When CaPtAl6 (P4/mmm) is calculated with r2SCAN, the bulk elastic modulus is 85 GPa. We ran r²SCAN+rVV10 on Hf2(CN2)N2 (P-3m1) and found that its bulk elastic modulus is 183 GPa. We ran r2SCAN on PtSn2 (Pnnm) and found that its bulk elastic modulus is 88 GPa. We ran r2SCAN on Ba2FeNbO6 (Fm-3m) and found that its bulk elastic modulus is 163 GPa. When ErFe8Al4 (I4/mmm) is calculated with r2SCAN, the bulk elastic modulus is 121 GPa. When GeSiTe3 (P-1) is calculated with r²SCAN+D4, the bulk elastic modulus is 13 GPa. When TiVGaN (P6_3mc) is calculated with r2SCAN, the bulk elastic modulus is 167 GPa. We ran r²SCAN+rVV10 on Cd3Zn2Se4S (Imm2) and found that its bulk elastic modulus is 61 GPa. We ran r²SCAN+rVV10 on Ho2TeSe2 (Fddd) and found that its bulk elastic modulus is 46 GPa. When Li2Ca3Zn2P4 (C2/m) is calculated with r²SCAN+rVV10, the bulk elastic modulus is 54 GPa. We ran r2SCAN on La3SiBr3 (I4_132) and found that its bulk elastic modulus is 31 GPa. When Ru2Si3 (Pbcn) is calculated with r2SCAN, the bulk elastic modulus is 217 GPa. When Zr2In3 (P4/m) is calculated with r2SCAN, the bulk elastic modulus is 94 GPa. When Zr3Cu4Ge2 (P-62m) is calculated with r2SCAN, the bulk elastic modulus is 145 GPa. When In3Te2Se2 (C2/m) is calculated with r²SCAN+rVV10, the bulk elastic modulus is 46 GPa. When PbFCl-type CaClF is calculated with r²SCAN+rVV10, the bulk elastic modulus is 62 GPa.